Computed values

HfAl (P-6m2), -2% uniaxial strain along [1-100]
functional: DFT (PBEsol)
mean atomic volume: 19.0 Å^3/atom

Al2 La1 O6 Y1 (No. 155), -2% uniaxial strain along [0001]
functional: r2SCAN meta-GGA
mean atomic volume: 10.4 Å^3/atom